DFT (r2SCAN) predicts that Cu13Ge2 (P-1) has a 45 component of the elastic stiffness tensor in Voigt notation of 23.6 GPa, a 46 component of the elastic stiffness tensor in Voigt notation of 0.0 GPa and a 56 component of the elastic stiffness tensor in Voigt notation of -0.4 GPa.
DFT (r2SCAN) predicts that LiPb2PdO6 (P2_1/c) has a Pb 6s contribution to N(EF) in states per eV per Pb atom of 0.37, a Pb 6p contribution to N(EF) in states per eV per Pb atom of 0.040, a Pd 4d contribution to N(EF) in states per eV per Pd atom of 0.28 and an O 2p contribution to N(EF) in states per eV per O atom of 0.26.
r2SCAN+rVV10 predicts that Rb2KSnBr5 (Cmc21) has a Sn 5p PDOS per atom integrated over occupied states of 1.5, a Br 4p PDOS per atom integrated over occupied states of 5.6 and a barycentre of the filled part of the Br 4p band referenced to the valence band edge Ev of -2.31 eV.
DFT (r2SCAN) predicts that Y3BS2 (Fddd) has a ħω_p of 1.10 eV, a √⟨v_F²⟩ of 2.32 ×10⁵ m/s, a figure of merit ρ0λ of 111 ×10⁻¹⁶ Ω m², a smallest principal plasma frequency of 0.94 eV, a ħω_p (max) of 1.20 eV and a ρλ along the most favorable axis of 91.1 ×10⁻¹⁶ Ω m².
DFT (r2SCAN) gives Ba3MgAg (Cmcm) a Ba 5p PDOS per atom integrated over occupied states of 6.0, a mean energy of the filled barium 5p states measured from the Fermi level of -14.47 eV, an Ag 4d PDOS per atom integrated over occupied states of 9.9 and a mean energy of the filled silver 4d states measured from the Fermi level of -4.48 eV.
DFT (r2SCAN) predicts that Li14P2O3N6 (P-3) has an effective mass of electrons of 0.68 mₑ.
DFT (r2SCAN) predicts that MgRh2B2 (Fddd) has an electric field gradient (EFG) Vzz at boron nuclei of 1.57 ×10²¹ V/m², a (Vxx − Vyy)/Vzz at the B site of 0.88, a magnitude of the B quadrupole coupling constant of 1.54 MHz and a max. NQR freq. (B) of 0.864 MHz.
DFT (r2SCAN) gives KNiIO6 (P312) a ⟨V_Bader⟩(K) of 20.5 Å3, a ⟨V_Bader⟩(Ni) of 6.7 Å3, a ⟨V_Bader⟩(I) of 8.7 Å3 and a ⟨V_Bader⟩(O) of 14.7 Å3.
DFT (r2SCAN) predicts that Sr3Rh7Sn2 (R-3m) has an ε1 at 633 nm of -8.4 and an imaginary dielectric function ε2(633 nm) of 20.
r2SCAN+rVV10 predicts that the 193Ir Mössbauer spectrum of La4IrAsS2 (P2/m) has a δIS (Ir, rel. to Ir metal) of 3.73 mm/s.
DFT (r2SCAN) predicts that LiY2Si2 (P4/mbm) has a resistivity × MFP, worst axis of 30.6 ×10⁻¹⁶ Ω m² and a spin polarization of the current of 8 %.
DFT (r2SCAN) gives CaSbF5 (C2/c) a Sb 5s PDOS per atom integrated over occupied states of 1.8, a barycentre of the filled part of the Sb 5s band referenced to the valence band edge Ev of -5.71 eV, a Sb 5p PDOS per atom integrated over occupied states of 1.0, a barycentre of the filled part of the Sb 5p band referenced to the valence band edge Ev of -5.63 eV, a F 2p PDOS per atom integrated over occupied states of 5.7 and a barycentre of the filled part of the F 2p band referenced to the valence band edge Ev of -4.14 eV.
r2SCAN+rVV10 gives CsLiPuBr5 (C2/c) a spontaneous magnetization of 0.20 T.
r2SCAN+rVV10 shifted to the HSE06 gap predicts that bobierrite (Mg3(PO4)2·8H2O) has a direct-transition absorption onset at α = 1 × 10⁴ cm⁻¹ of 7.82 eV, a computed absorption onset energy minus bandgap of 0.84 eV, a direct-transition absorption onset at α = 10 × 10⁴ cm⁻¹ of 8.65 eV, a coefficient of direct absorption for 589 nm light of 0.00 per μm and a maximum theoretical PV efficiency for a 0.5-micrometer-thick absorber (direct absorption only) of 0.0 %.
DFT (r2SCAN) predicts that PdAuSe4 (P2/m) has a mean net atomic charge of Pd from Bader analysis of 0.28 e, a mean net atomic charge of Au from Bader analysis of 0.14 e and a mean net atomic charge of Se from Bader analysis of -0.10 e.
r2SCAN shifted to the HSE06 gap+SOC predicts that Ba2PoO (P4/nmm) has a n(E ⊥ c) at 589 nm of 2.68 and a refractive index along the c axis at 589 nm of 2.45.